First-principles data

## Fe4CoPdNi2 (#123)
DFT (PBE) results
magnetization M: 1.84 μB per atom

## Cu2PbO2 (#15)
vdW-DF2 results
formation enthalpy: -0.93 eV per atom